Calculations on stishovite (SiO2) [P4_2/mnm, tetragonal] with PET-OMat-S (machine-learned potential) yield an energy difference ΔE with respect to the P3121 phase of 185.7 meV per atom.

Calculations on Te [R-3] with DFT (LDA) (remark: doubtful: it relaxed to a cell whose proportions differ from the given one's by over 8%) yield an energy difference ΔE with respect to the P3121 phase of 36.61 meV per atom.